Simulation summary

r2SCAN predicts that GaY4S3 in No. 139 has an E_f of -1.93 eV per atom. r²SCAN+rVV10 predicts that silicon monotelluride in No. 62 has an E_f of 0.27 eV per atom. r²SCAN+rVV10 gives Sn3LiSe4 in No. 139 an E_f of -0.63 eV per atom. r²SCAN+U gives ScWO4 in P2/c an E_f of -2.88 eV per atom. r²SCAN+rVV10 predicts that KSb2Se4 in No. 2 has an E_f of -0.57 eV per atom. r2SCAN predicts that schafarzikite-type MnSb2O4 has an E_f of -1.58 eV per atom. r2SCAN predicts that YFeAl in P-62m has an E_f of -0.16 eV per atom. r2SCAN predicts that AgPd3 in No. 65 has an E_f of -0.03 eV per atom.